amorphous InGaZnO4 (a-InGaZnO4), O atom (bonded to 1 In, 1 Ga and 1 Zn; 3.69 Å from the defect) at an O vacancy (charge 0; the missing O was bonded to 1 In and 2 Ga; nearest metals Ga at 1.9 Å, In at 2.2 Å, Ga at 3.0 Å, In at 3.0 Å and Zn at 3.5 Å) by r2SCAN (remark: not checked against measurements; a learned potential made the glass; includes a lasting rearrangement of the glass; with the core hole its sign may differ) => ΔE_B(O 1s, initial state) with respect to the pristine-film O average -0.15 eV, initial-state O 1s core-level binding energy shift relative to the same atom in the defect-free structure -0.11 eV
amorphous Ga-Zn oxide (Ga:Zn = 1:2), O atom (bonded to 4 Zn; 3.01 Å from the defect) at an O vacancy holding one H (charge -1; as H on metal; the missing O was bonded to 4 Zn; nearest metals Zn at 1.6 Å, Zn at 1.8 Å, Zn at 1.9 Å, Zn at 2.1 Å and Zn at 2.9 Å) by r2SCAN (remark: not checked against measurements; a learned potential made the glass; it may ionize in a larger cell; metals trap two of the electrons, and in HSE06 such forms are almost never as stable as charge +1; without the cell's charged background, about 0.2 eV higher per unit of positive charge; with the core hole its sign may differ) => ΔE_B(O 1s, initial state) with respect to the pristine-film O average -0.64 eV, initial-state O 1s core-level binding energy shift relative to the same atom in the defect-free structure -0.26 eV
amorphous In-Ga-Zn-O (In:Ga:Zn = 1:3:2), O atom (bonded to 1 In and 3 Zn; 2.38 Å from the defect) at interstitial H (charge +1; as a hydroxyl; nearest metals Ga at 2.4 Å, Zn at 2.5 Å, Zn at 2.8 Å, Zn at 2.9 Å and Zn at 2.9 Å) by r2SCAN (remark: not checked against measurements; a learned potential made the glass; without the cell's charged background, about 0.2 eV higher per unit of positive charge; with the core hole its sign may differ) => ΔE_B(O 1s, initial state) with respect to the pristine-film O average -0.15 eV, initial-state O 1s core-level binding energy shift relative to the same atom in the defect-free structure 0.18 eV
amorphous In-Ga-Zn-O (In:Ga:Zn = 1:1:2), O atom (bonded to 2 In and 2 Zn; 3.78 Å from the defect) at interstitial H (charge -1; as a hydroxyl; nearest metals Zn at 2.5 Å, Zn at 2.6 Å, Ga at 2.9 Å, In at 3.4 Å and Ga at 3.5 Å) by r2SCAN (remark: not checked against measurements; a learned potential made the glass; metals trap two of the electrons, and in HSE06 such forms are almost never as stable as charge +1; without the cell's charged background, about 0.2 eV higher per unit of positive charge; with the core hole its sign may differ) => ΔE_B(O 1s, initial state) with respect to the pristine-film O average 0.34 eV, initial-state O 1s core-level binding energy shift relative to the same atom in the defect-free structure 0.25 eV
amorphous In-Ga-Zn-O (In:Ga:Zn = 1:3:6), O atom (bonded to 1 Ga and 3 Zn; 3.79 Å from the defect) at interstitial H (charge -1; as a hydroxyl; nearest metals Ga at 2.4 Å, Zn at 2.6 Å, In at 2.7 Å, In at 2.7 Å and Zn at 3.0 Å) by r2SCAN (remark: not checked against measurements; a learned potential made the glass; metals trap two of the electrons, and in HSE06 such forms are almost never as stable as charge +1; without the cell's charged background, about 0.2 eV higher per unit of positive charge; with the core hole its sign may differ) => ΔE_B(O 1s, initial state) with respect to the pristine-film O average 0.14 eV, initial-state O 1s core-level binding energy shift relative to the same atom in the defect-free structure -0.06 eV
amorphous Ga2O3 (a-Ga2O3), O atom (bonded to 4 Ga; to 3 Ga without the defect; 3.51 Å from the defect) at interstitial H (charge -1; as H on metal; nearest metals Ga at 1.6 Å, Ga at 2.3 Å, Ga at 2.6 Å, Ga at 2.7 Å and Ga at 3.1 Å) by r2SCAN (remark: not checked against measurements; a learned potential made the glass; usually not the lowest form at this charge; includes a lasting rearrangement of the glass; without the cell's charged background, about 0.2 eV higher per unit of positive charge; with the core hole its sign may differ) => ΔE_B(O 1s, initial state) with respect to the pristine-film O average 0.04 eV, initial-state O 1s core-level binding energy shift relative to the same atom in the defect-free structure 0.01 eV
a-InGaO (In:Ga = 1:1), O atom (bonded to 2 In and 1 Ga; 3.98 Å from the defect) at interstitial H (charge -1; as H on metal; nearest metals Ga at 1.6 Å, Ga at 2.5 Å, Ga at 2.5 Å, In at 2.9 Å and Ga at 3.2 Å) by r2SCAN (remark: not checked against measurements; a learned potential made the glass; usually not the lowest form at this charge; without the cell's charged background, about 0.2 eV higher per unit of positive charge; with the core hole its sign may differ) => ΔE_B(O 1s, initial state) with respect to the pristine-film O average -0.20 eV, initial-state O 1s core-level binding energy shift relative to the same atom in the defect-free structure 0.04 eV
a-InZnO (In:Zn = 1:2), O atom (bonded to 1 In and 3 Zn; to 2 In and 2 Zn without the defect; 3.37 Å from the defect) at an O vacancy holding one H (charge -1; as H on metal; the missing O was bonded to 1 In and 2 Zn; nearest metals Zn at 1.8 Å, Zn at 2.0 Å, In at 2.2 Å, In at 3.2 Å and Zn at 3.3 Å) by r2SCAN (remark: not checked against measurements; a learned potential made the glass; it may ionize in a larger cell; metals trap two of the electrons, and in HSE06 such forms are almost never as stable as charge +1; without the cell's charged background, about 0.2 eV higher per unit of positive charge; with the core hole its sign may differ) => ΔE_B(O 1s, initial state) with respect to the pristine-film O average 0.11 eV, initial-state O 1s core-level binding energy shift relative to the same atom in the defect-free structure -0.04 eV
amorphous In-Ga-Zn-O (In:Ga:Zn = 10:1:1), O atom (bonded to 2 In and 1 Ga; 3.07 Å from the defect) at an O vacancy (charge 0; the missing O was bonded to 3 In; nearest metals In at 1.7 Å, In at 2.1 Å, In at 2.1 Å, In at 3.1 Å and In at 3.6 Å) by r2SCAN (remark: not checked against measurements; a learned potential made the glass; with the core hole its sign may differ) => ΔE_B(O 1s, initial state) with respect to the pristine-film O average 0.27 eV, initial-state O 1s core-level binding energy shift relative to the same atom in the defect-free structure 0.12 eV
amorphous In-Ga-Zn-O (In:Ga:Zn = 3:2:1), O atom (bonded to 2 In and 1 Ga; 3.56 Å from the defect) at interstitial H (charge -1; as H on metal; nearest metals In at 1.7 Å, In at 2.0 Å, Ga at 2.6 Å, Ga at 2.7 Å and Ga at 3.5 Å) by r2SCAN (remark: not checked against measurements; a learned potential made the glass; usually not the lowest form at this charge; without the cell's charged background, about 0.2 eV higher per unit of positive charge; with the core hole its sign may differ) => ΔE_B(O 1s, initial state) with respect to the pristine-film O average 0.05 eV, initial-state O 1s core-level binding energy shift relative to the same atom in the defect-free structure -0.01 eV
amorphous In-Ga-Zn-O (In:Ga:Zn = 3:1:1), O atom (bonded to 2 In, 1 Ga and 1 Zn; 3.04 Å from the defect) at interstitial H (charge +1; as a hydroxyl; nearest metals Ga at 2.4 Å, Zn at 2.7 Å, Zn at 2.8 Å, Zn at 2.9 Å and Ga at 3.0 Å) by r2SCAN (remark: not checked against measurements; a learned potential made the glass; without the cell's charged background, about 0.2 eV higher per unit of positive charge; with the core hole its sign may differ) => ΔE_B(O 1s, initial state) with respect to the pristine-film O average -0.06 eV, initial-state O 1s core-level binding energy shift relative to the same atom in the defect-free structure 0.07 eV
amorphous In-Ga-Zn-O (In:Ga:Zn = 2:1:3), O atom (bonded to 1 In and 3 Zn; 3.91 Å from the defect) at an O vacancy holding one H (charge +1; as H on metal; the missing O was bonded to 1 In, 2 Ga and 1 Zn; nearest metals Ga at 1.8 Å, Zn at 2.0 Å, Ga at 2.3 Å, In at 2.6 Å and In at 3.3 Å) by r2SCAN (remark: not checked against measurements; a learned potential made the glass; without the cell's charged background, about 0.2 eV higher per unit of positive charge; with the core hole its sign may differ) => ΔE_B(O 1s, initial state) with respect to the pristine-film O average -0.37 eV, initial-state O 1s core-level binding energy shift relative to the same atom in the defect-free structure 0.08 eV